vdW-DF2 run on CaMgY2Au4 [R-3m, No. 166], Zr dopant on a Ca site, on 1 of 4 sublattice sites finished: DOS near EF (about ±0.4 eV) = 0.596 states/eV per atom
r²SCAN run on Pd12AuIn3 [P4/mmm], Pb substituting for In (site 2 of 2), 1 in 6 finished: DOS near EF (about ±0.4 eV) = 0.742 states/eV per atom
vdW-DF3-opt2 run on ScCoIn5 [P4/mmm, No. 123], neutral In vacancy (11-fold site), 28-atom host supercell finished: DOS near EF (about ±0.4 eV) = 0.493 states/eV per atom
GGA-PBEsol run on Mg2Pb [Fm-3m], Ag substituting for Mg, 1 in 16 finished: DOS near EF (about ±0.4 eV) = 0.169 states/eV per atom
GGA-PBEsol run on TiIrCoAl [F-43m, No. 216], Fe dopant on an Ir site, on 1 of 8 sublattice sites finished: DOS near EF (about ±0.4 eV) = 0.480 states/eV per atom, net μ_spin per cell = 6.985 μ_B, maximum site-projected spin moment = 0.840 μ_B
HSE run on TiNi5 [Cmmm, No. 65] finished: DOS near EF (about ±0.4 eV) = 0.572 states/eV per atom
r²SCAN+SOC run on VMo4Ge3 [C2/c, No. 15], neutral Mo vacancy, 32-atom host supercell finished: DOS near EF (about ±0.4 eV) = 0.612 states/eV per atom
DFT-LDA run on Ta2W3Mo2 [C2/m, No. 12], neutral Mo antisite on the W site (8-fold site), 28-atom host supercell finished: DOS near EF (about ±0.4 eV) = 0.555 states/eV per atom
rMS-RPBEl run on Ti2TaB6 [P-31m, No. 162], neutral Ti vacancy, 54-atom host supercell finished: DOS near EF (about ±0.4 eV) = 0.179 states/eV per atom
r²SCAN+rVV10+SOC run on Sr2Au6AgZn [C2/m, No. 12] finished: DOS near EF (about ±0.4 eV) = 0.350 states/eV per atom
HSE run on SrLaAs2O8 [I-4], Si substituting for As (site 1 of 2), 1 in 4 finished: DOS near EF (about ±0.4 eV) = 0.556 states/eV per atom
SOGGA run on Hf3Zr2C3N2 [Cm, No. 8] finished: DOS near EF (about ±0.4 eV) = 0.220 states/eV per atom
GGA-PBEsol run on Ni2HfGe2 [P4/nmm, No. 129], neutral Ni vacancy (5-fold site), 40-atom host supercell finished: DOS near EF (about ±0.4 eV) = 0.514 states/eV per atom
r²SCAN run on Y5Ge3C [P63/mcm, No. 193], Sn dopant on a Ge site, doped with 8.33% tin finished: DOS near EF (about ±0.4 eV) = 0.453 states/eV per atom
DFT-LDA run on YTi2Pd9 [P4/mmm], neutral Y-on-Pd antisite (site 3 of 4), 24-atom cell finished: DOS near EF (about ±0.4 eV) = 0.474 states/eV per atom
r²SCAN run on Ti2TaMoSi4 [Pmm2, No. 25], neutral Mo vacancy, 32-atom host supercell finished: DOS near EF (about ±0.4 eV) = 0.524 states/eV per atom
HSE03 run on MgSc2B6 [P6/mmm, No. 191] finished: DOS near EF (about ±0.4 eV) = 0.165 states/eV per atom
r²SCAN run on Ni4AuS8 [F-43m, No. 216], neutral S vacancy (3-fold site), 26-atom host supercell finished: DOS near EF (about ±0.4 eV) = 0.493 states/eV per atom
HSE run on Hf3Zr3CN3 [Cm, No. 8], neutral N vacancy (site 1 of 3), 30-atom host supercell finished: DOS near EF (about ±0.4 eV) = 0.373 states/eV per atom
optB88-vdW run on SrMg9Y2 [C2/m, No. 12], Pb dopant on a Mg site (site 2 of 3), on 1 of 27 sublattice sites finished: DOS near EF (about ±0.4 eV) = 0.736 states/eV per atom
r²SCAN run on VTc [Pm-3m], Cd substituting for Tc, 1 in 16 finished: DOS near EF (about ±0.4 eV) = 0.565 states/eV per atom
r²SCAN run on Mg2Co2Si [P4/mbm, No. 127] finished: DOS near EF (about ±0.4 eV) = 0.551 states/eV per atom
mBEEF run on ZrIr2Cu [P4/mmm, No. 123], Au dopant on an Ir site, doped with 25% gold finished: DOS near EF (about ±0.4 eV) = 0.274 states/eV per atom
rVV10 run on L12 TaCo3, As dopant on a Ta site, on 1 of 8 sublattice sites finished: DOS near EF (about ±0.4 eV) = 1.137 states/eV per atom
r²SCAN run on La5GeSi2 [Fmmm, No. 69], neutral Si antisite on the Ge site, 32-atom host supercell finished: DOS near EF (about ±0.4 eV) = 0.858 states/eV per atom
HSE run on Mg4Au5Cu [P4/mmm], Mn substituting for Mg (14-fold site), 25% Mn finished: DOS near EF (about ±0.4 eV) = 0.252 states/eV per atom, near-EF spin polarization = -5.84 %, net μ_spin per cell = 4.667 μ_B, maximum site-projected spin moment = 4.503 μ_B
HSE run on Nb3Se4 [P63/m, No. 176] finished: DOS near EF (about ±0.4 eV) = 0.306 states/eV per atom
r²SCAN+SOC run on Nb6FeSn2 [P31m, No. 157], Cd dopant on a Sn site, on 1 of 6 sublattice sites finished: DOS near EF (about ±0.4 eV) = 0.764 states/eV per atom
r²SCAN run on InAl5N5As [P3m1, No. 156] finished: DOS near EF (about ±0.4 eV) = 0.088 states/eV per atom
HSE12s run on Fe2Pt5Pd5 [C2/m, No. 12] finished: DOS near EF (about ±0.4 eV) = 0.396 states/eV per atom, near-EF spin polarization = -40.64 %, maximum site-projected spin moment = 3.965 μ_B
r²SCAN run on TiPd4 [I4/m] finished: DOS near EF (about ±0.4 eV) = 0.819 states/eV per atom
DFT-LDA run on CaYSc2Se4 [P2/m], neutral Y interstitial, 32-atom cell finished: DOS near EF (about ±0.4 eV) = 0.550 states/eV per atom